Simulation summary

tantalum [Im-3m], free-standing (110) slab, 0.47 nm thick,, 2 monolayers / PBEsol on rescaled r2SCAN geometries (remark: this method missed its lab check on elements' work functions) / work function Φ 4.69 eV
TiSi2 [Fddd], free-standing 0.79 nm diameter [001] nanowire, with a the shortest axis and c the longest, 30 atoms per repeat, as Ti10Si20 / RPBE on rescaled r2SCAN geometries (remark: this method missed its lab check on elements' work functions; partly reconstructed from the ideal cut; counted from a Fermi level inside its gap) / work function Φ 3.84 eV
Ir lattice-matched in-plane to an Zr(0001) substrate, film thickness of 3 monolayers / r2SCAN+rVV10 (remark: the slab's magnetism may be an artefact) / Φ 4.91 eV / d_min(first layer–Zr_sub) 2.69 angstrom / abs(ms) per atom in the topmost layer, Hirshfeld partitioning 1.13 μ_B / d-band center of the topmost atomic layer (EF = 0) -1.91 eV
an adlayer of CH3O on Si-terminated Mo3Si(110), 1.35 nm² cell / rev-vdW-DF2 (remark: the surface itself rearranges; at best metastable in rev-vdW-DF2; may be far too high, as forms that rebuild the surface were set aside) / electron work function at a surface coverage of 13.3 nm⁻² 2.51 eV / q_Bader per adsorbate (average, 13.3 nm⁻²) -0.80 e / electron work function at a surface coverage of 14.0 nm⁻² 2.39 eV / q_Bader per adsorbate (average, 14.0 nm⁻²) -0.80 e
Ag(111) surface carrying 10.4 adsorbed iodine atoms per nm², with no termination before adsorption, 0.86 nm² surface cell / r2SCAN+rVV10 (remark: a rebuilt layer, which a real surface needn't reach; this method missed its lab check on level shifts) / work function Φ 5.50 eV / ΔWF vs. unmodified surface 1.00 eV
CH3 adsorbed on Rh(211), surface cell area 1.07 nm² / rev-vdW-DF2 / electron work function at a surface coverage of 0.9 nm⁻² 4.92 eV / q_Bader per adsorbate (average, 0.9 nm⁻²) -0.17 e / electron work function at a surface coverage of 2.8 nm⁻² 4.55 eV / q_Bader per adsorbate (average, 2.8 nm⁻²) -0.19 e / electron work function at a surface coverage of 5.6 nm⁻² 4.55 eV / q_Bader per adsorbate (average, 5.6 nm⁻²) -0.17 e
pseudomorphic Os on Nb(110), 1 monolayer / r2SCAN+rVV10 (remark: a stack has a lower form in a 2×2 cell) / Φ 4.61 eV / d_min(first layer–Nb_sub) 2.56 angstrom / first-layer Bader charge per atom -0.60 e / abs(ms) per atom in the topmost layer, Hirshfeld partitioning 0.00 μ_B / d-band center of the topmost atomic layer (EF = 0) -1.45 eV
an adlayer of atomic H on Co/Si-terminated CoSi(100), 1.17 nm² cell / rev-vdW-DF2 / electron work function at a surface coverage of 12.8 nm⁻² 4.77 eV / q_Bader per adsorbate (average, 12.8 nm⁻²) -0.35 e / electron work function at a surface coverage of 15.4 nm⁻² 4.63 eV / q_Bader per adsorbate (average, 15.4 nm⁻²) -0.37 e / electron work function at a surface coverage of 17.9 nm⁻² 4.51 eV / q_Bader per adsorbate (average, 17.9 nm⁻²) -0.38 e